Simulation summary

Compound & Symmetry & Case & Theory & Remark & Work function [eV] \\
\hline
Mg-Sc-Hf compound Mg3Sc4Hf & No. 123 & (110) surface, 9.1 Å slab & r2SCAN & - & 3.4 \\
CaYPd4Al2 & P-6m2 & (11-20) surface, 10.8 Å film & PBEsol & - & 3.9 \\
Ag-Ga compound Ag5Ga4 & No. 139 & (110) surface, 21.0 Å slab & PBEsol & doubtful: the cells may differ in a second way, such as a distortion that only some of them made, so their differences needn't come from the stated change & 4.4 \\
ScPt2In & Fm-3m & (110) surface, 6.9 Å film & r²SCAN+SOC & - & 4.3 \\
La-In-Ga compound La3In2Ga2 & No. 12 & (010) surface, 10.4 Å slab & r²SCAN+SOC & - & 3.0 \\
chromium manganese selenide CrMnSe4 & - & V_Se× defect (next to 2 Cr and 1 Mn) in a sheet, supercell of 36 atoms & r²SCAN+rVV10 & - & 5.8 \\
lanthanum palladium copper germanide La2PdCuGe2 & No. 187 & (11-20) surface, 4.3 Å slab & LDA & - & 4.0 \\
Ta2VFe3 & P63/mmc & (10-10) surface, 12.6 Å film & r2SCAN & doubtful & 4.4 \\
Sr-Ag-In compound Sr2Ag2In & No. 15 & (100) surface, 5.1 Å slab & r2SCAN & - & 2.4 \\
Mo-Cr compound MoCr & No. 221 & (110) surface, 12.7 Å slab & PBEsol & - & 4.7 \\
Ni-Sn compound Ni3Sn2 & No. 166 & (10-11) surface, 4.4 Å slab & LDA & - & 4.7 \\
Sr-Pt-In compound Sr2Pt2In & No. 15 & (010) surface, 5.9 Å slab & PBEsol & - & 3.0 \\
Al (aluminium) & - & thin (001)-oriented layer, approx. thickness 12 Å, Cu instead of the outermost Al & PBEsol & - & 4.2 \\
Sr-Rh-In-Sn compound Sr3RhIn3Sn2 & No. 189 & (10-10) surface, 13.3 Å slab & r2SCAN & - & 3.1 \\
magnesium yttrium nickel silicide MgYNi2Si2 & No. 164 & (11-20) surface, 4.0 Å slab & LDA & - & 4.2 \\
palladium silver fluoride PdAgF4 & No. 14 & (001) surface, 8.4 Å slab & PBEsol & - & 6.9 \\